First-principles data

Task: estimate the optB88-vdW//rev-vdW-DF2 result for the reaction Si2Cl6* → SiCl2SiCl3* + Cl* on Si-terminated PtSi(011) (axes b < a < c) precovered with 5.1 F per nm² (1.58 nm² of surface per periodic cell) (remark: the same calculation in rev-vdW-DF2 missed its lab check on clean surfaces' barriers; the layer rearranges into a higher form than its reference, and a lower one may exist).
Answer: energy barrier for the surface reaction from the adsorbed initial state 2.70 eV, E_TS relative to the gas-phase reactant 2.10 eV and transition-state destabilization relative to the clean surface, both energies referenced to the gas (positive = less stable) 2.31 eV

Q: What does r2SCAN+rVV10 give for the band of the antisymmetric N-C stretch of CH3 bonded to N (mixed with the rock of CH3 bonded to N; the higher in wavenumber of 2 such; one mode per cell) at the reacting site after the step SiMe3* → SiMe2* + Me* (earlier: SiMe3(NMe2) dissociates at its bond to NMe2) on clean Ir(111) surface (cell covering 1.0 square nanometres) (remark: not checked against measurements; the product may have lower forms)?
A: The infrared intensity I_⊥ (per cell, field perpendicular to the surface plane) is 0.0 km/mol.

Q: What does HSE06-D3//r2SCAN+rVV10 give for Si2Cl6/m-HfO2(001) (clean surface) (not dissociated, surface concentration 0.95E14 cm-2) (remark: not checked against measurements; the surface is metastable, as it has a lower form; at best metastable, as a reacted form is lower in r2SCAN+rVV10)?
A: The adsorption energy, defined as E(adsorbate/surface) − E(surface) − E(free adsorbate) is -3.40 eV.

Q: What does r2SCAN give for an O atom (bonded to 3 In and 1 Ga; 2.95 Å from the defect) at an O vacancy (charge +2; the missing O was bonded to 2 In and 2 Ga; nearest metals Ga at 2.3 Å, In at 2.3 Å, Ga at 2.4 Å, In at 2.6 Å and Ga at 3.4 Å) in a-InGaO (In:Ga = 3:1) (remark: not checked against measurements; a learned potential made the glass; includes a lasting rearrangement of the glass; without the cell's charged background, about 0.2 eV higher per unit of positive charge; with the core hole its sign may differ)?
A: The initial-state O 1s core-level binding energy shift relative to the O average in the defect-free film is 0.52 eV and the O 1s BE shift (initial state only, same atom, defective minus pristine) is 0.16 eV.

Task: estimate the ωB97M-V//r2SCAN+rVV10 result for EtNH2 adsorbed on bare monoclinic ZrO2(-111) (not dissociated, surface concentration 0.75E14 cm-2).
Answer: adsorption energy, defined as E(adsorbate/surface) − E(surface) − E(free adsorbate) -1.61 eV

Task: estimate the HISS result for C_O point defect close to the interface of amorphous HfO2 on amorphous InGa3Zn2O8 (1.9 Å from interface 1 on the amorphous InGa3Zn2O8 side) (remark: one site in one model; shallow levels aren't counted; includes a wider rearrangement of the stack).
Answer: thermodynamically stable charge state with E_F at the valence band maximum of amorphous InGa3Zn2O8 6 e and q(E_F = E_CBM), a-InGa3Zn2O8 4 e

Q: What does PBE0-D3(BJ)/SMD//B3LYP-D4 give for the splitting of the silicon–hydrogen bond of Si(SiH3)(SnH3)(OH)–H (a cluster mimicking SiGeSn) by the HF2⁻ anion in water (1 M etchant, 3 more waters treated explicitly, associative channel) (remark: this method missed its lab check)?
A: The ΔG of the reactant complex vs. separated reactants (25 °C) is 15.3 kJ/mol, the activation free energy from the separated reactants to the first transition state (Si–F bond formation) at 25 °C is 62.7 kJ/mol, the Gibbs free energy of the intermediate (adduct) relative to the separated reactants at 25 °C is 23.5 kJ/mol, the relative Gibbs energy of TS2 (Si-H cleavage and H transfer, 25 °C, separated reactants = 0) is 51.8 kJ/mol and the G(product complex) − G(separated reactants) at 25 °C is -52.5 kJ/mol.

Task: estimate the rev-vdW-DF2 result for the reaction H2O* → OH* + H* on Rh(211) precovered with 5.6 Cl per nm² (1.07 nm² cell) (remark: this method missed its lab check on clean surfaces' barriers).
Answer: energy barrier for the surface reaction from the adsorbed initial state 1.13 eV, activation energy of the reverse reaction from the separately adsorbed products 0.67 eV, E_TS relative to the gas-phase reactant 0.40 eV and transition-state destabilization relative to the clean surface, both energies referenced to the gas (positive = less stable) 0.42 eV

Q: What does r2SCAN give for a Zn atom (bonded to 5 O; 2.64 Å from the defect) at interstitial H (charge +1; as a hydroxyl; nearest metals Zn at 2.4 Å, Zn at 2.5 Å, Zn at 2.5 Å, Zn at 2.6 Å and Zn at 2.8 Å) in a-GaZnO (Ga:Zn = 1:5) (remark: not checked against measurements; a learned potential made the glass; includes a lasting rearrangement of the glass; without the cell's charged background, about 0.2 eV higher per unit of positive charge; with the core hole its sign may differ)?
A: The initial-state Zn 1s core-level binding energy shift relative to the Zn average in the defect-free film is -0.18 eV and the Zn 1s BE shift (initial state only, same atom, defective minus pristine) is -0.06 eV.

Q: What does r2SCAN give for a silicon vacancy close to the Si(001)/HfSiO4 interface (8.6 Å inside the Si from Si/HfSiO4 interface 1 (top (001) face of Si), site with 4 bonds to Si) (remark: one site in one model; shallow levels aren't counted; the defect moves or rebonds away from this site)?
A: The q(E_F = E_VBM), Si is 1 e and the thermodynamically stable charge state for E_F at the Si CBM is -1 e.

Task: estimate the RPBE at r2SCAN's lattice result for a defect pair of a H interstitial defect and a H interstitial defect (H_i–H_i) in tetragonal SnO (charge 0, C4v symmetry, local vibrational mode: the highest of 3, mainly a stretch of H-H).
Answer: harmonic vibrational wavenumber 4041 cm^-1

Q: What does r2SCAN give for Al on Si's site next to Si on Hf's site in HfSiO4 in I41/amd (charge -2, C1 symmetry, local vibrational mode: the highest of 2, in a phonon gap)?
A: The normalized kinetic energy distribution (KED) weight in the mode for a neighboring O atom 1.73 Å away from the defect's Al is 0.36, the normalized kinetic energy distribution (KED) weight in the mode for a neighboring O atom 1.72 Å away from the defect's Al is 0.27, the mode kinetic energy fraction on the defect Al is 0.21 and the tilt of the defect Al atom's oscillation direction away from the c-axis is 89 deg.

Q: What does rev-vdW-DF2 give for the band of the antisymmetric deformation of GeH3 bonded to Ge (2 modes per cell) at the reacting site after the step Ge2H6(g) → Ge2H5* + H* (at the two atoms of one dimer (bare Ge and bare Ge)) on Si(001)-(2×1) surface terminated with hydrogen except at the reaction site (cell covering 2.4 square nanometres) (remark: not checked against measurements; the product may have lower forms)?
A: The infrared intensity I_⊥ (per cell, field perpendicular to the surface plane) is 13 km/mol.

Q: What does optB88-vdW//rev-vdW-DF2 give for the reaction AlH(CH3)2* → AlH(CH3)* + CH3* on Al-terminated γ-TiAl(110) precovered with 17.5 Al per nm² (1.37 nm² of surface per periodic cell) (remark: the same calculation in rev-vdW-DF2 missed its lab check on clean surfaces' barriers; the barrier may be far too high, as the top wasn't joined to the reactant; no saddle, as the path falls straight to the products)?
A: The peak energy of the proposed pathway relative to the adsorbed products at infinite separation is 0.35 eV and the top of the proposed energy profile, with the gas-phase reactant as the zero of energy is -0.93 eV.

Task: estimate the ωB97M-V/SMD//B3LYP-D4 with 12 explicit outer waters result for the [TiF2(OH)3(H2O)]⁻/[TiF2(OH)3(H2O)]²⁻ redox couple in water (remark: the method's mean absolute error on like measurements is 0.19 V).
Answer: E° vs SHE -0.78 V

Task: estimate the RPBE at r2SCAN's lattice result for Na on Ga's site in wurtzite GaN in P63mc (charge -1, Cs but nearly C3v symmetry).
Answer: average distance between the defect Na atom and 4 neighboring N atoms 2.189 Å

Task: estimate the r2SCAN with HSE06 band edges result for a Br-on-F substitution (Br_F) in β-YF3 (4c site, 3 Y and 8 F neighbors at an average distance of 2.63 Å) (remark: a further charge may be stable; the carriers may be the host's own; a charge may not be stable).
Answer: most positive stable charge state 4 e and minimum stable charge state -4 e

Task: estimate the transition-state theory on r2SCAN+rVV10 result for an isolated Bi adatom on Ag(100) (remark: this method missed its lab check on barriers; the prefactor is assumed, and may be tenfold off).
Answer: adatom-surface atom exchange rate per path at 25 °C 0.26 s⁻¹, adatom-surface atom exchange rate per path at 100 °C 96 s⁻¹, adatom-surface atom exchange rate per path at 250 °C 82000 s⁻¹ and adatom-surface atom exchange rate per path at 400 °C 3.5e+06 s⁻¹

Q: What does rev-vdW-DF2 give for Cu(hfac)(cod) adsorbed on Al/Cu-terminated η2-CuAl(001) (axes b < c < a) (cod: 1,5-cyclooctadiene, hfac: hexafluoroacetylacetonate) (remark: this method missed its lab check on binding energies; an adsorbed state has a lower form, perhaps behind a barrier; some starts fell apart, so it may be short-lived)?
A: The adsorption free energy in the harmonic approximation at 200 °C and 10 Pa is -1.72 eV, the adsorption free energy in the harmonic approximation at 300 °C and 10 Pa is -1.40 eV and the adsorption free energy in the harmonic approximation at 400 °C and 10 Pa is -1.08 eV.

Task: estimate the rev-vdW-DF2 result for the reaction SiClF2* → SiClF* + F* on Si-terminated ZrSi2(021) (axes c < a < b).
Answer: transition-state F–Si bond length for the bond being broken 2.25 Å, rigid-slab imaginary frequency at the first-order saddle point, given as a positive number 76 cm^-1, q_Bader(ads) at the TS -0.93 e and ZPE correction to E_a,fwd -0.04 eV

Task: estimate the DD-PBE0 on HSE06 geometries result for a defect pair of a Si-on-Al substitution and a Hf-on-Al substitution (Si_Al–Hf_Al) in α-Al2O3 (charge +1, spin 1/2, about C3 symmetry, nucleus: O with 4 Al at 1.86 to 1.98 Å, 4.95 Å from the atom with the most spin, mean of 3 alike) (remark: this charge is never the stable one).
Answer: Fermi contact hyperfine coupling a_iso of ¹⁷O -2.92 MHz, A_dip(¹⁷O) (A∥ = A_iso + 2A_dip) -0.70 MHz, ¹⁷O quadrupolar coupling constant C_Q 2.95 MHz and atomic spin population (Voronoi partitioning) 0.004 electrons

Task: estimate the PBEsol ΔSCF on HSE06 geometries result for an added S atom (bonded to 1 O at 1.64 Å, 1 In at 2.69 Å and 2 Hf at 2.71 to 2.74 Å; 2.6 Å into the amorphous HfO2 from the interface) at an O vacancy with added S (charge +2; 2.6 Å into the amorphous HfO2 from the interface) in a stack of HfO2 on In2O3 (both amorphous) (remark: atoms' shifts narrowly missed their lab check; one small model of the interface; includes a wider rearrangement of the stack).
Answer: S 2p3/2 core-level binding energy referenced to the a-In2O3 VBM (calibrated against one experimental line) 161.84 eV

Task: estimate the r2SCAN with HSE06 band edges result for a Rh-on-Hf substitution (Rh_Hf) in ordered Hf0.5Zr0.5O2 in P-1, triclinic (ordered alloy) (remark: such peaks were too low in GaN).
Answer: free-to-bound emission peak (radiative electron capture, initial q = 0) 2.66 eV

Task: estimate the LAK on r2SCAN geometries result for β-Ga2O3 (C2/m) with V on 1.67% of the Ga sites (6.3×10²⁰ cm⁻³) (periodic array of neutral dopants, site beside 6 O, at the undoped r2SCAN lattice, no spin-orbit coupling) (remark: not checked against measurements).
Answer: computed lowest maj.-spin in-gap IB mean energy, E − E_VBM 1.95 eV, computed E_min(IB, majority spin) − E_VBM for the lowest in-gap impurity band 1.95 eV, computed top of the lowest impurity band in the majority-spin channel in the band gap, measured from the valence band maximum 1.95 eV, occupied fraction of the lowest majority-spin defect band in the energy gap 100 %, V-projected weight of the lowest spin-majority gap impurity band 87 % and vanadium-neighbour weight of the lowest majority-spin impurity band in the gap 7 %

Q: What does r2SCAN give for Ca on La's site next to N on O's site in rhombohedral LaAlO3 in R-3c (in its lowest form at each charge) (remark: rough, as the host's stress is far from linear; depends on the cell's size; not checked against measurements)?
A: The rate of change with pressure of E_T − E_V for the (+3/+2) level is -18 meV/GPa and the pressure dependence of the (+3/+2) level depth below E_C, d(E_C − E_T)/dP is 12 meV/GPa.

Task: estimate the LDA on r2SCAN+rVV10 geometries result for a (0001)-cut slab of B4 (wurtzite, P63mc) ZnO with 10 cationic layers and vacuum on both sides (2×2 in-plane supercell, A = 36 Å², 2 OH⁻ added to the positive termination and an equal number of H⁺ to the negative one) (remark: not checked against measurements; sensitive to the arrangement of H).
Answer: vacuum level offset ΔE_vac (positive polar face minus negative polar face) -0.09 eV

Q: What does HSE06 + one-dimensional multiphonon theory give for a Ru interstitial defect (Ru_i) in 4H-SiC in P6_3mc, hexagonal (spin state with total moment 0 μB for defect charge 0 and 1 μB for defect charge -1) (remark: one charge is never the lowest (negative U); such values missed their lab check badly, and real capture can be far faster)?
A: The electron trapping cross-section at 300 K, direct multiphonon mechanism, trap charge 0 before capture is 1.9e-15 cm², the electron trapping cross-section at 150 K, direct multiphonon mechanism, trap charge 0 before capture is 2.3e-15 cm², the electron trapping cross-section at 450 K, direct multiphonon mechanism, trap charge 0 before capture is 1.7e-15 cm², the C_n (300 K, direct multiphonon capture, defect charge q = 0 before capture) is 3.7e-08 cm³/s and the activation energy of the electron capture cross-section near 300 K, charge state 0 is -0.01 eV.

Q: What does DD-r2SCAN give for C on P's site next to P on In's site in zinc-blende InP in F-43m (in its lowest form at each charge)?
A: The lowest principal value of the defect elastic dipole, q = +1, Fermi energy at the valence-band maximum (expansion positive) is -20.3 eV, the intermediate principal value of the elastic dipole tensor (positive = expansive) for charge state +1, Fermi level at the VBM is -17.3 eV and the highest elastic dipole principal value for the defect with charge +1, Fermi level at the top of the valence band (expansion positive) is -17.3 eV.

Task: estimate the r2SCAN+rVV10 result for an O vacancy near the interface between amorphous SiO2 and monolayer MoS2, SiO2 on top (2-coordinate site (bonded to Si) in a-SiO2, 6.5 Å away from interface 2, electron chemical potential at the single-layer MoS2 VBM, O2 molecules as reservoir) (remark: one site in one model; includes a wider rearrangement of the stack; not checked against measurements).
Answer: formation energy of the +2 charge state 7.36 eV

Q: What does LAK on r2SCAN geometries give for InSb (F-43m) with Sn on 3.12% of the Sb sites (4.5×10²⁰ cm⁻³) (periodic array of neutral dopants, at the undoped r2SCAN+rVV10 lattice, no spin-orbit coupling) (remark: the same calculation in HSE06 missed its lab check)?
A: The shift of the absorption edge to higher energy is 0.356 eV, the hole optical effective mass is 0.377 mₑ and the unscreened plasma frequency is 1.28 eV.

Task: estimate the PBE0-D3(BJ) on r2SCAN+rVV10 geometries result for one NO molecule in normal-density SiO2 continuous random network generated by bond switching (at one cell's bottleneck, in a ring of 7 Si and 7 O atoms, centred 2.3 Å from the nearest atom of the undisturbed glass, closest contact N to O 2.52 Å) (remark: not checked against measurements; the glass is a bond-switching model; the search can miss sites where the gas takes an electron or reacts).
Answer: activation energy for permeation, from the gas phase to the top of the easiest path through the glass 0.89 eV and migration energy E_m (deepest site to the peak of the lowest-barrier path across the glass) 1.18 eV

Q: What does r2SCAN on HSE06 geometries give for a S-on-N substitution (S_N) in wurtzite AlN (charge 0, spin 1/2, about Cs symmetry, nucleus: S with 4 Al at 2.21 to 2.31 Å, part of the defect, 2.31 Å from the atom with the most spin)?
A: The C_Q(³³S) is 1.41 MHz and the atomic spin population (Voronoi partitioning) is 0.000 electrons.